| Formula | Symmetry | Case | Theory | Remark | m_loc(Pt), q = +1, PAW-sphere projection [Bohr magnetons] | m_loc(Pt), q = 0, PAW-sphere projection [Bohr magnetons] | m_loc(Pt), q = -1, PAW-sphere projection [Bohr magnetons] |
|---|---|---|---|---|---|---|---|
| MgZnO2 | Pmc21 | Pt on Zn's site, an ordered alloy | r2SCAN | the spin is unsure | 0.55 | 1.21 | 0.61 |